[LAK ΔSCF on r2SCAN geometries] TiN(001)/amorphous Ta2O5/TiN(001) with an excess of 5.2 O atoms nm⁻², Ta atom (bonded to 5 O at 1.83 to 2.14 Å; 2.4 Å from the defect's centre; 3.3 Å into the amorphous Ta2O5 from the electrode's outer plane) at an O vacancy (1.9 Å into the amorphous Ta2O5 from the electrode's outer plane) in a stack (remark: atoms' shifts narrowly missed their lab check; one small model of the interface; a lower structure may be missing; a final state screened by an electron from the metal, up to 1 eV under the poorly screened one; the shift's zero is unsure by a few tenths of an eV): Ta 4f core-level shift (CLS) referenced to the average binding energy 3 to 5.5 Å from the metal in amorphous Ta2O5 with the defect absent = -0.30 eV
[PBEsol ΔSCF on r2SCAN geometries] monoclinic zirconia, complex formed by a lanthanum-for-zirconium substitution and a tantalum-for-zirconium substitution, charge 0, atom: Ta with 7 O at 1.94 to 2.24 Å, part of the defect (remark: such values missed their lab check, which had only other elements; the frozen core may make Ta's shifts 10 to 20% too large): ΔEB(Ta 4f) relative to Ta_Zr (q = +1) = -0.30 eV